We ran HSE06 hybrid DFT on the H_i–V_N pair in disilicon dinitride oxide [Cmc2_1, no. 36] (charge -1, spin 1/2, about C1 symmetry, nucleus: Si with 1 O at 1.65 Å, 2 N at 1.75 to 1.77 Å and 1 Si at 2.52 Å, 3.11 Å from the atom with the most spin) (remark: this charge is never the stable one; the isotropic part lacks core polarization) and found that its A_iso(²⁹Si) is -377 MHz and its ²⁹Si dipolar hyperfine coupling T (A∥ = a_iso + 2T) is -18.4 MHz.
When the gas-phase insertion TiCl4 + SiF2 → Ti(SiClF2)Cl3 is calculated with ωB97M-V on a saddle from the learned potential OrbMol-v2 (remark: not checked against measurements; DFT didn't confirm this saddle), the electronic energy of the singlet transition state relative to the separated reactants is 0.4 kJ/mol.
When the EI fragmentation RuCl(OH) + e⁻ → [OH]⁺ + RuCl + 2e⁻ (gas phase) is calculated with r2SCAN-D4//ωB97X-D3(BJ) (remark: not checked against measurements), the E_th (thermochemical, 0 K) is 16.96 eV.
When the polar Pca2₁ phase of HfO2 with 6.25 cat.% Nb and N on 3.12% of anion sites (stress-free, one quasi-random Hf30Nb2O62N2 cell, single domain, axis 1 the long one and 3 along the polarization as counted from fluorite) is calculated with HSE06 hybrid DFT (remark: not checked against measurements), the elastic stiffness constant C11 is 361 GPa, the elastic stiffness constant C22 is 420 GPa, the elastic stiffness constant C33 is 419 GPa, the elastic stiffness constant C23 is 133 GPa, the elastic stiffness constant C13 is 100 GPa and the elastic stiffness constant C12 is 132 GPa.
When the conversion of SiCH3* + H* to CH4* + Si* over IrSi(011) with Si termination (b the shortest axis, c the longest) is calculated with RPBE//rev-vdW-DF2 (remark: not checked against measurements), the ΔE of reaction with adsorbates at infinite separation is 0.24 eV.
We ran PBE0-D3(BJ)//ωB97X-D3(BJ) on ion-pair production in the gas phase (e + IrBr(CO) → Ir(CO)⁺ + Br⁻ + e) (remark: not checked against measurements) and found that its E_th (thermochemical, 0 K) is 8.29 eV.
We ran optB88-vdW//rev-vdW-DF2 on the dissociation step *Al(CH3)2F → *Al(CH3)F + *CH3 on the (110) facet of IrAl terminated by both Al and Ir (remark: the same calculation in rev-vdW-DF2 missed its lab check) and found that its reaction barrier measured from the adsorbed reactant is 0.28 eV and its TS energy vs. gas-phase reactant is -1.73 eV.
We ran r2SCAN ΔSCF on a Ru atom (bonded to 9 Ru at 2.59 to 2.73 Å and 2 Hf at 3.15 to 3.27 Å; 2.2 Å from the defect's centre; in the electrode's outer plane) at an O vacancy (2.2 Å into the amorphous HfO2 from the electrode's outer plane) in a stack of Ru(0001)/a-HfO2/Ru(0001) (remark: atoms' shifts narrowly missed their lab check; one small model of the interface; the stack has a lower, rebuilt form; includes a wider rearrangement of the stack) and found that its Ru 3d XPS binding energy difference (solid vs. Fermi level minus gas-phase RuO4 vs. vacuum level) is -15.60 eV and its Ru 3d CLS vs. the average BE in the defect-free electrode interior is -0.46 eV.